Formula & Symmetry & System & Functional & Result \\
\hline
LiRuSiTa & F-43m & - & DFT (LDA) & lowest zone-center optical phonon frequency (negative if imaginary) 214.1 cm⁻¹ \\
UO3 & P212121 & +1.8% shear strain between [100] and [010] & DFT-PBEsol & lowest zone-center optical phonon frequency (negative if imaginary) 64.62 cm⁻¹; ε∞ (isotropic average) 6.835; long-wavelength refractive index n∞ averaged over polarisation directions 2.614 \\
BaNbSb2 & R-3m & - & PET-OMAD-S (machine-learned potential) & lowest zone-center optical phonon frequency (negative if imaginary) 72.12 cm⁻¹ \\
MoPd7 & P-6m2 & - & SevenNet-l3i5 (machine-learned potential) & lowest zone-center optical phonon frequency (negative if imaginary) 34.10 cm⁻¹ \\
KPSn & P6_3mc & - & PET-MAD-S 1.6 (machine-learned potential) & lowest zone-center optical phonon frequency (negative if imaginary) 42.58 cm⁻¹ \\
MgNa2S4Sn & I-42m & - & PET-MAD-S 1.6+D3(BJ) (machine-learned potential) & lowest zone-center optical phonon frequency (negative if imaginary) 67.19 cm⁻¹ \\
Ni3Si2Ti & P-6m2 & - & MACE-MPA-0 (machine-learned potential) & lowest zone-center optical phonon frequency (negative if imaginary) -162.0 cm⁻¹ \\
BaRh2Sb2 & I4/mmm & - & PET-MAD-S 1.6 (machine-learned potential) & lowest zone-center optical phonon frequency (negative if imaginary) 73.56 cm⁻¹ \\
B3GaN4 & Imm2 & - & PET-MAD-S 1.6+D3(BJ) (machine-learned potential) & lowest zone-center optical phonon frequency (negative if imaginary) -238.8 cm⁻¹ \\
PoZr & P6_3/mmc & under uniaxial strain of +1% in the [1-100] direction & DFT-HSE06 & lowest zone-center optical phonon frequency (negative if imaginary) 95.18 cm⁻¹ \\
Al3CuRu & I4mm & - & PET-OMat-S (machine-learned potential) & lowest zone-center optical phonon frequency (negative if imaginary) 132.9 cm⁻¹ \\
CoNb6 & I4/mmm & - & SevenNet-l3i5 (machine-learned potential) & lowest zone-center optical phonon frequency (negative if imaginary) 36.56 cm⁻¹ \\